compound, space group, case, method, remark, result
orthorhombic Rh2Si, "Pnma, #62", "(010) facet, axes: 5.5 × 3.9 × 7.4 Å", optB88-vdW//rev-vdW-DF2, not checked against measurements, work function 5.07 eV
"hydroxylated wurtzite ZnO(0001), with 5.6 bridging OH per nm²", -, "band of the Si-O stretch of O bonded to Si and two Zn (one mode per cell) at the reacting site after the step O-H* + SiMe3(NMe2) → O-SiMe3* + HNMe2, 1.1 nm² cell", GGA-PBEsol, "not checked against measurements; the slab has an unscreened polarization field; the product may have lower forms; rough, from few k-points", "infrared intensity (per cell, summed over both in-plane directions) 34 km/mol"
reaction Me-amd* + HI* → HMe-amd* + I* on Cu(111), -, "HMe-amd: N,N'-dimethylacetamidine, Me-amd: N,N'-dimethylacetamidinate", r2SCAN+rVV10//rev-vdW-DF2, not checked against measurements, reaction energy (each species adsorbed separately) -1.74 eV
Si(001) with an overlayer of SiO2 (model 2), -, "Si atom (bonded to 2 O at 1.60 to 1.62 Å, 1 N at 1.72 Å and 1 Si at 2.39 Å; bonded to the added N; 0.6 Å into the Si from the interface) at a regular Si-Si bond with added H and NH2 (charge 0; 0.4 Å into the Si from the interface) in a stack", PBEsol ΔSCF on HSE06 geometries, atoms' shifts narrowly missed their lab check; one small model of the interface; the frozen core made Si's shifts 12% too large in test molecules, core-level Si 2p binding-energy shift (relative to the mean line inside the Si without the defect) 1.90 eV; initial-state part of the Si 2p shift (relative to the mean line inside the Si without the defect) 0.88 eV; final-state (screening) part of the Si 2p shift (relative to the mean line inside the Si without the defect) 1.02 eV
"aqueous oxidation of the Ge-Si bond of GeH-Si at a corner of a ten-atom cage cut from silicon and capped with H, as on a (111) face, with Si elsewhere (a cluster model of SiGe) by HO2⁻", -, "with 3 extra water molecules treated explicitly, 1 mol L⁻¹ etchant, oxidation via a multistep mechanism", PBE0-D3(BJ)/SMD//B3LYP-D4, this method missed its lab check; ωB97M-V's barriers for Ge and SiGe are far above those from measured etch rates, "Gibbs energy barrier at 25 °C (largest rise from the reactants or any minimum reached first) 45.5 kJ/mol; log10 of the Eyring rate per bond in s⁻¹ (25 °C, 1 mol/L of etchant) 4.8"
the gas-phase dissociative electron attachment e⁻ + Ru(Me-amd)2(CO)2 → Ru(Me-amd)2(CO)⁻ (rearranged) + CO, -, "Me-amd: N,N'-dimethylacetamidinato", r2SCAN-D4//ωB97X-D3(BJ), not checked against measurements, thermochemical threshold energy at 0 K 1.17 eV
Ca adatom on a free-standing graphene monolayer with one missing C atom, -, "adsorption configuration, supercell of 71 atoms excluding the adatom", r2SCAN+rVV10, -, work function (on the atom's side) 2.95 eV
"OH adsorbed on bare Si(100), with buckled dimers (p(2×2))", -, "coverage 0.85 per nm², intact", r2SCAN+rVV10, this method missed its lab check, adsorption energy (negative if bound) -4.53 eV
amorphous InGaZnO4 quenched at 3 K/ps, -, "O atom (bonded to 2 In, 1 Ga and 1 Zn at 1.96 to 2.35 Å), non-defective cell, melt-quench realization 3", r²SCAN, such values missed their lab check; a learned potential made the glass, quadrupole coupling C_Q of ¹⁷O 2.85 MHz; field-gradient asymmetry η 0.84
the gas-phase protolysis MoF6 + (CH3)2NNH2 → Mo(CH3N(CH3)NH)F5 + HF, -, -, PW6B95-D3(BJ)//ωB97X-D3(BJ), the same calculation in ωB97M-V missed its lab check on transition metals' reaction enthalpies, reaction enthalpy at 298 K -62.1 kJ/mol
"a stack of α-In2Se3-type Ga2Se3 (fourfold side up), α-In2Se3-type Ga2Se3 (fourfold side down) and α-In2Se3-type Ga2Se3 (fourfold side up) (bottom to top) in AcBbA BcCaB CbAaC stacking", -, "sites lettered from the bottom, anions in capitals", r2SCAN+rVV10, not checked against measurements, mean electrostatic potential at layer 2's atoms minus layer 1's (from the bottom) -8.2 mV; electron transfer upward from layer 1 to layer 2 0.60 ×10¹² cm⁻²; mean electrostatic potential at layer 3's atoms minus layer 2's (from the bottom) 33.9 mV; electron transfer upward from layer 2 to layer 3 -0.94 ×10¹² cm⁻²
aqueous half-reaction [VO(OH)(H2O)4]²⁺ + H⁺ + e⁻ ⇌ [VO(H2O)5]²⁺, -, -, r2SCAN-D4/SMD//B3LYP-D4 with no outer waters, the same calculation in ωB97M-V/SMD missed its lab check; the method's mean absolute error on like measurements is 0.26 V, standard reduction potential vs SHE 1.06 V